Computed values

When CsSrRh<sub>4</sub>As<sub>4</sub> (space group P4/mmm, #123) is calculated with r2SCAN, the theoretical density is 7.04 g/cm3, the formation energy with respect to competing phases is 10 meV/atom, the cohesive energy of the solid is 4.37 eV atom⁻¹ and the density of states at the Fermi level is 0.58 per eV per atom.
When Tl2Cl3 (space group R-3) is calculated with r2SCAN+rVV10, the theoretical density is 5.52 g/cm3 and the cohesive energy of the solid is 2.84 eV atom⁻¹. When Tl2Cl3 (phase not stated) is measured, the density is 5.9 g/cm³.